We ran PBEsol on Sn2AgCo5 (Amm2, No. 38) (5 GPa) (remark: doubtful) and found that its net moment is 0.53 μB/atom.
When ZrHfSrBaO6 (Pmmm, No. 47) (shear strain of +2.25% between the [001] and [010] directions) is calculated with GLLB-SC (remark: doubtful: the cells may differ in a second way, such as a distortion that only some of them made, so their differences needn't come from the stated change), the calculated band gap is 6.44 eV.